{"formula": "amorphous InGaZnO4 of low density (5.24 g/cm³)", "case": "O atom (neighbours Ga at 1.87 Å (which has 4 O), In at 2.02 Å (4 O), Zn at 2.17 Å (4 O); 1.84 Å from the defect) at an O vacancy (charge +2; the missing O was bonded to 1 In, 2 Ga and 1 Zn; nearest metals Ga at 1.9 Å, Ga at 2.0 Å, Zn at 2.1 Å, In at 2.5 Å and Zn at 3.7 Å)", "xc": "HSE06 on r2SCAN geometries", "remark": "such values missed their lab check; a learned potential made the glass; includes a lasting rearrangement of the glass; the sign means little, as η is near 1", "electric quadrupole coupling constant C_Q of the O-17 nucleus [MHz]": 5.79, "quadrupole asymmetry parameter η": 0.96}
{"formula": "As-doped W(110) (one substitutional As in the topmost layer)", "xc": "r2SCAN+rVV10 on rescaled rev-vdW-DF2 geometries", "remark": "the same calculation in rev-vdW-DF2 missed its lab check on pure metals", "ΔE_sub (As from AsH3(g) − 3/2 H2(g), W to W(s)) [eV]": -1.95, "impurity segregation energy, E(this site) − E(same site type 4.4 Å deep) [eV]": -3.13}